a (110)-oriented AuCu₂Sn surface (Cmcm, #63) (10.0 Å thick film) was studied in PBEsol, where its surface formation energy equals 0.79 J m⁻².
Within r²SCAN+D3(BJ), a two-dimensional crystal of monoclinic gallium telluride (C2/m, #12) (2-layer) (remark: doubtful: it includes the strain energy of another functional's geometry) is found to have a cleavage energy of 0.47 J m⁻².
Within optB88-vdW, ordered Sn₀.₁₂₅Si₀.₃₇₅Ge₀.₅ (P4̄3m, #215) is found to have a theoretical largest spacing between adjacent energy levels near the Fermi level of 0.425 eV and a theoretical energy gap between occupied and unoccupied states of 0.425 eV.
A two-dimensional crystal of BiSbSeTe₂ was studied in PBE0@PBE, where its conduction band minimum below the vacuum level equals 3.95 eV.
Within PBE, a (100)-oriented FeNi₂ surface (I4/mmm, #139) (3.8 Å thick film) is found to have an average nearest-neighbor distance of 2.377 Å, a distance between the top and bottom atomic planes of the slab of 2.362 Å and a minimum atomic pair distance r_min of 2.281 Å.
AlGa7C2O8 (P1) was studied in PBEsol, where its ΔH_mix relative to Al₄CO₄ (Cmc21) and Ga₄CO₄ (Cmc21) equals 2.914 meV/atom.
A neutral Na monovacancy in ordered Na₀.₅Li₀.₅NbO₃ (R3, #146) (relative to the pure elements, supercell of 40 atoms) was studied in PET-OMat-S (machine-learned potential), where its E_f equals 3.49 eV.
Within PBE+D3(BJ), MoTaS2Se2 (P-6m2) (remark: doubtful) is found to have an electronic DOS in a window of about ±0.4 eV centered on the Fermi energy of 0.399 states/eV per atom.